First-principles data

At the HSE06 level, TaRuCu3Pt [Cm] (Cm order with 33% unlike pairs) shows a density of states within about 0.4 eV of the Fermi level of 0.447 states/eV per atom.
At the PBEsol level, Mn2SiGe [P21] shows a density of states within about 0.2 eV of the Fermi level of 0.684 states/eV per atom, a spin polarisation near the Fermi level of -42.66 % and a largest spin moment on one atom of 1.092 μB.
At the PET-MAD-S 1.6 (machine-learned potential) level, SrCu2SiTe4 [#23] shows a formation energy of -0.53 eV per atom.
According to PBEsol, alpha-Mg2C3 (6 GPa) has an onset of strong absorption (10 per μm) of 2.978 eV, a reflectance at 589 nm of 23.98 %, a refractive index at 589 nm of 2.919, an extinction coefficient at 589 nm of 0.000, a refractive index at 193 nm of 1.699 and an extinction coefficient at 193 nm of 0.788.
At the r2SCAN level, Cu2HgPbS3Se [#9] shows a density of states within about 0.4 eV of the Fermi level of 0.381 states/eV per atom and an energy relative to the Cm order of 2.310 meV/atom.
At the r2SCAN level, Cu2Ni3Sn2 [#12] ((001) biaxial strain, ε∥ = +1.5%, ε⊥ = 0) shows a mean distance to the nearest neighbour of 2.453 Å, a shortest distance from Sn to its first shell of neighbours of 2.524 Å and a longest distance from Sn to its first shell of neighbours of 2.610 Å.
According to v2-sregTM, CrFePt6 [#123] ((110) biaxial strain, ε = -0.8%) has a density of states within about 0.2 eV of the Fermi level of 1.054 states/eV per atom, a spin polarisation near the Fermi level of 28.03 % and a largest spin moment on one atom of 3.344 μB.
According to PBEsol, Ga5NAs3P [R3m] has a density of states within about 0.2 eV of the Fermi level of 0.071 states/eV per atom.
At the LDA level, Ti2Si2O7 [C2/m] (+0.75% uniaxial strain along [010]) shows a calculated band gap of 0.00 eV.
According to r2SCAN, CoPtNi3Al3 [Amm2] has a volume of 12.0 Å³ per atom.
At the PBEsol level, Mg2SnSiN4 [#82] (uniaxially strained by +2% along [001], zero transverse strain) (remark: without LO-TO splitting) shows a highest zone-center phonon frequency of 752 cm⁻¹.
According to mBEEF, NbMoCo [#156] has a net magnetic moment of 0.49 μB per atom.
At the MACE-MPA-0 (machine-learned potential) level, Y8CoAg2 [#12] shows a shear modulus (Hill average) of 15.62 GPa, a Young's modulus (Hill average) of 42.67 GPa, a Poisson's ratio (Hill average) of 0.366, a longitudinal speed of sound in a polycrystal of 3.643 km/s, a transverse speed of sound in a polycrystal of 1.673 km/s and an elastic Debye temperature of 187.8 K.
According to r2SCAN, AgHg2GaTe4 [#121] ((001) biaxial strain, ε = -1.5%) has a strain normal to the (001) plane of 1.998 %.
According to LDA, P [#205] (4.5 GPa) (remark: doubtful) has a density of states within about 0.4 eV of the Fermi level of 0.337 states/eV per atom.
According to r2SCAN, Ge3SeTe2 [#59] (under uniaxial strain of +1.2% in the [100] direction) has a longest distance from Te to its first shell of neighbours of 3.140 Å and a mean transverse strain of -0.183 %.